DFT results

crystal  symmetry  system  method  remark  γ$_{surf}$ [J/m^2]
SrCaPBr  P4/mmm  (110) surface, film thickness 6.1 Å  PBEsol  -  0.3
Sc2In2AlN5  Imm2  (010) surface, 9.1 Å film  AM05  doubtful: it includes the strain energy of another functional's geometry  1.1